Simulation summary

dissociative attachment process e + MgF(OH) → F + Mg(OH)⁻ in the gas phase / ωB97M-V//ωB97X-D3(BJ) (remark: not checked against measurements) / 0 K thermochemical threshold energy: 4.88 eV
the gas-phase dissociative ionization e⁻ + SiCl2Br2 → SiCl2Br + Br⁺ + 2 e⁻ / r2SCAN-D4//ωB97X-D3(BJ) (remark: not checked against measurements) / 0 K thermochemical threshold energy: 15.57 eV
the gas-phase dissociative electron attachment e⁻ + SnCl3(dmae) → SnCl2(dmae)⁻ + Cl, dmae: 2-dimethylaminoethoxo / ωB97M-V//ωB97X-D3(BJ) (remark: not checked against measurements) / 0 K thermochemical threshold energy: 0.56 eV
CClI2⁺ + Cl + 2e⁻ channel in electron ionization of gaseous CCl2I2 / PBE0-D3(BJ)//ωB97X-D3(BJ) / 0 K thermochemical threshold energy: 10.38 eV
gas-phase dissociative ionization e⁻ + YCl3(OMe2) → YCl3⁺ + Me2O + 2 e⁻ / B2GP-PLYP-D3(BJ)//ωB97X-D3(BJ) (remark: not checked against measurements) / 0 K thermochemical threshold energy: 12.12 eV
gas-phase dissociative ionization e⁻ + BH2(OiPr) → BH(OiPr)⁺ + H + 2 e⁻ / PBE0-D3(BJ)//ωB97X-D3(BJ) (remark: not checked against measurements) / 0 K thermochemical threshold energy: 10.35 eV
process AsO2F(g) + e⁻ → AsOF(g) + O⁺(g) + 2e⁻ / ωB97M-V//ωB97X-D3(BJ) (remark: not checked against measurements) / 0 K thermochemical threshold energy: 16.27 eV
the gas-phase ion-pair formation e⁻ + 4-ClC6H4NH2 → C6H5ClN⁺ (SMILES [NH]c1ccc(Cl)cc1) + H⁻ + e⁻, parent molecule: 4-chloroaniline / CCSD(T)//ωB97X-D3(BJ) (remark: not checked against measurements) / 0 K thermochemical threshold energy: 10.99 eV
process SbH2F(g) + e⁻ → SbHF(g) + H⁺(g) + 2e⁻ / ωB97M-V//ωB97X-D3(BJ) (remark: not checked against measurements) / 0 K thermochemical threshold energy: 16.17 eV
gas-phase dissociative electron attachment e⁻ + SbCl2(NHMe) → SbCl(NHMe)⁻ + Cl / CCSD(T)//ωB97X-D3(BJ) (remark: not checked against measurements) / 0 K thermochemical threshold energy: 1.95 eV
the gas-phase dissociative electron attachment e⁻ + FeF3 → FeF2⁻ + F / r2SCAN-D4//ωB97X-D3(BJ) (remark: not checked against measurements) / 0 K thermochemical threshold energy: 2.41 eV
dissociative electron attachment to gas-phase ZrHCl2 yielding H⁻ and ZrCl2 / ωB97M-V//ωB97X-D3(BJ) (remark: not checked against measurements) / 0 K thermochemical threshold energy: 2.36 eV
dissociative electron ionisation of an isolated CoI(CO) molecule into CoI⁺, neutral CO and 2 outgoing electrons / r2SCAN-D4//ωB97X-D3(BJ) (remark: not checked against measurements; an electronic state is unsure) / 0 K thermochemical threshold energy: 10.37 eV
dissociative attachment process e + MnO3 → O + MnO2⁻ in the gas phase / ωB97M-V//ωB97X-D3(BJ) (remark: not checked against measurements; unsure, as CCSD(T) disagrees; the double hybrid and the other functionals disagree) / 0 K thermochemical threshold energy: 0.94 eV
the gas-phase ion-pair formation e⁻ + SiH2I → SiHI⁺ + H⁻ + e⁻ / CCSD(T)//ωB97X-D3(BJ) (remark: not checked against measurements) / 0 K thermochemical threshold energy: 10.54 eV
gas-phase dissociative ionization e⁻ + SiH3(OMe) → SiH3 + OCH3⁺ (rearranged) + 2 e⁻ / PBE0-D3(BJ)//ωB97X-D3(BJ) (remark: not checked against measurements) / 0 K thermochemical threshold energy: 11.76 eV